DFT results

* Fe3Ni2 (space group R-3m), (0001) surface, 8.1 Å film: EAM (force field) surface energy 1.86 J/m²
* GaLiSSe (space group Pmn21), (100) surface plane, d_slab = 9.7 Å: r²SCAN (remark: doubtful: it includes the strain energy of another functional's geometry) surface energy 0.31 J/m²
* IrNiGe2 (space group Pmn21), (100) surface, 5.4 Å film: MACE-MPA-0 (machine-learned potential) surface energy 1.42 J/m²
* rock-salt InN (space group Fm-3m), (001) surface, 7.0 Å film: GGA-PBE (remark: doubtful: it includes the strain energy of another functional's geometry) surface energy 0.67 J/m²
* molybdenum mononitride (space group I4/mmm), (101) surface plane, d_slab = 5.5 Å: GGA-PBE surface energy 1.92 J/m²
* Ta2TiC3 (space group P-3m1), (10-10) surface, 5.4 Å film: GGA-PBE (remark: doubtful: it includes the strain energy of another functional's geometry) surface energy 3.79 J/m²
* Al4CuRu (space group I422), (100) surface plane, d_slab = 12.0 Å: vdW-DF-cx (remark: doubtful: it includes the strain energy of another functional's geometry) surface energy 1.90 J/m²
* BiPbRh (space group Ima2), (010) surface plane, d_slab = 10.1 Å: revPBE (remark: doubtful: it includes the strain energy of another functional's geometry) surface energy 0.32 J/m²
* ordered W0.8Mo0.2 (space group R-3m), (0001) surface plane, d_slab = 4.5 Å: r²SCAN surface energy 3.75 J/m²
* ZrTiSi4 (space group F222), (110) surface, 4.3 Å film: GGA-PBE (remark: doubtful: it includes the strain energy of another functional's geometry) surface energy 1.83 J/m²
* B27 titanium monosilicide, (100) surface plane, d_slab = 9.7 Å: GGA-PBE (remark: doubtful: it includes the strain energy of another functional's geometry) surface energy 2.37 J/m²
* orthorhombic dicalcium germanide, (010) surface plane, d_slab = 7.2 Å: r²SCAN surface energy 0.86 J/m²